harmonic transition-state theory on r2SCAN+rVV10//rev-vdW-DF2 gives the reaction CH3OH* → CH3* + OH* on Si-terminated TaSi2(10-12) (remark: the same calculation in rev-vdW-DF2 missed its lab check on barriers; a structure isn't fully relaxed; a lower path, on which other bonds change too, may exist) a log10 of the forward rate constant in s⁻¹ (200 °C) of 4.1, a log10 of the forward rate constant in s⁻¹ (300 °C) of 5.8, a log10 of the forward rate constant in s⁻¹ (400 °C) of 7.1, a log10 of the backward rate constant in s⁻¹ (300 °C, per site at unit coverages) of -11.2 and a log10 of the reaction probability per collision from the gas (300 °C) of -5.1.